crystal; symmetry; functional; interband ε2 (0.5 eV); interband ε2 (0.75 eV); interband ε2 (1 eV); interband ε2 (1.25 eV); interband ε2 (1.5 eV); interband ε2 (2 eV)
Sr4Pd3Ga; #25; r2SCAN; 51; 36; 23; 13; 15; 12
Y5Ru4Sn; #123; r2SCAN; 54; 30; 35; 21; 17; 14
Y6SnBi2Te3; #12; r²SCAN+rVV10; 2.4; 0.77; 2.5; 4.5; 5.7; 9.0
Ta2RhTe6; C2/m; r²SCAN+rVV10; 51; 34; 22; 14; 11; 11